We ran DFT-HSE06 on the (110) surface of CdSnSb2 (space group I-42d) (18.4 Å film) and found that its electron affinity χ is 4.2 eV.
When the (11-20) face of NaLiO₂ (space group P6₃/mmc) (film 4.9 angstroms in thickness) is calculated with DFT-HSE06, the electron affinity χ is 1.0 eV.
We ran DFT-PBEsol on the (0001) face of hexagonal potassium bismuthide (space group P6₃/mmc) (film 10.9 angstroms in thickness) and found that its electron affinity χ is 2.1 eV.
When Br at the I position (Br_I) (next to 1 Bi, 4 I, 4 O and 4 Y) in a sheet of YBiO₂I₂ (1-in-8 replacement) is calculated with DFT-PBEsol (remark: doubtful), the electron affinity χ is 4.2 eV.
When a slab model of the (010) surface of MgHgS₂ (thickness ≈ 9 Å, indices referred to the ordered cell, Zn substituted for the outermost Hg) is calculated with DFT-HSE06, the electron affinity χ is 3.8 eV.
When the (110) face of Sc₂InAlN₄ (space group P4/mmm) (film 4.4 angstroms in thickness) is calculated with DFT-HSE06, the electron affinity χ is 2.9 eV.
When the (11-20) surface of MgBe2Zn2S5 (space group R3m) (7.3 Å film) is calculated with DFT-r2SCAN, the electron affinity χ is 2.8 eV.
When the (11-20) face of KBiSeTe (space group R3m) (film 8.7 angstroms in thickness) is calculated with DFT-HSE06, the electron affinity χ is 2.7 eV.
When the (100) face of Ga₅As₂Sb₃ (space group I-4m2) (film 4.2 angstroms in thickness) is calculated with HSEsol, the electron affinity χ is 3.8 eV.
When the (11-20) face of PbMn₂Cl₆ (space group P-31m) (film 6.4 angstroms in thickness) is calculated with DFT-PBEsol, the electron affinity χ is 4.2 eV.
When the (100) face of Ba₂YTaO₆ (barium yttrium tantalate) (space group I4/m) (film 11.8 angstroms in thickness) is calculated with DFT-HSE06, the electron affinity χ is 1.5 eV.
When the (001) face of InAs (indium arsenide) (space group P4₂/mnm) (film 6.5 angstroms in thickness) is calculated with rSCAN, the electron affinity χ is 4.7 eV. When InAs (F-43m) is measured, the electron affinity is 4.9 eV (300 K).
We ran DFT-PBEsol on the (100) surface of K2CN2 (space group C2/m) (10.9 Å film) and found that its electron affinity χ is 1.2 eV.
We ran DFT-r2SCAN on the (110) face of CdZn₂O₃ (space group I4/mmm) (film 9.0 angstroms in thickness) and found that its electron affinity χ is 4.2 eV.
When the (100) surface of MgNiO3 (space group Pnma) (5.1 Å film) is calculated with DFT-PBEsol, the electron affinity χ is 5.7 eV.
We ran DFT-PBEsol on the (100) face of CsSrCl₃ (cesium strontium chloride) (space group P4/mbm) (film 11.6 angstroms in thickness) and found that its electron affinity χ is 2.1 eV.
We ran DFT-r2SCAN on a two-dimensional crystal of MgSb₂F₈ and found that its electron affinity χ is 1.2 eV.
When the (110) face of K₂NaRhF₆ (space group Fm-3m) (film 8.9 angstroms in thickness) is calculated with DFT-r2SCAN, the electron affinity χ is 3.4 eV.
We ran r2SCAN+D3(BJ) on a sheet of Ga2TeSe (space group C2/m) (2 layers) and found that its electron affinity χ is 3.9 eV.
We ran DFT-r2SCAN on the (10-10) face of CsVMo₂O₈ (space group P-3m1) (film 9.8 angstroms in thickness) and found that its electron affinity χ is 3.8 eV.
We ran DFT (LDA) on the (100) surface of CdZn4Se4Te (space group Imm2) (8.2 Å film) and found that its electron affinity χ is 4.1 eV.
We ran DFT-PBEsol on the (100) surface of CsKPdH4 (space group I-4m2) (15.2 Å film) and found that its electron affinity χ is 2.0 eV.
When a two-dimensional crystal of CdCl₂ (cadmium chloride) (space group R-3m) (2-layer stack) is calculated with DFT (LDA), the electron affinity χ is 4.0 eV.
We ran HSE12s on a two-dimensional crystal of Nb₃TeI₇ (space group P3m1) (2-layer stack) (remark: doubtful) and found that its electron affinity χ is 3.9 eV.